{"compound": "InN (indium(III) nitride)", "system": "tantalum-on-indium substitution (Ta_In), defect charge of +2", "method": "r2SCAN", "on-site force constant of Ta (softest direction) [eV/Å²]": 33.4, "on-site force constant of Ta (intermediate direction) [eV/Å²]": 34.9, "on-site force constant of Ta (stiffest direction) [eV/Å²]": 34.9}